Calculations on an In atom (bonded to 6 O; 3.44 Å from the defect) at an O vacancy holding one H (charge +1; as H on metal; the missing O was bonded to 2 In and 2 Ga; nearest metals In at 2.2 Å, Ga at 2.4 Å, Ga at 2.4 Å, In at 2.8 Å and Ga at 3.4 Å) in amorphous indium-gallium oxide (1:1 In:Ga) with r²SCAN (remark: such values missed their lab check, which had only other elements; a learned potential made the glass) yield a quadrupole coupling C_Q of ¹¹⁵In of 182 MHz and a field-gradient asymmetry η of 0.61.

Calculations on formation of the Cl⁺ fragment ion from gaseous Al(SiH3)Cl⁺ by neutral loss of Al(SiH3) with ωB97M-V//ωB97X-D3(BJ) (remark: not checked against measurements) yield a dissociation energy at 0 K of 10.01 eV.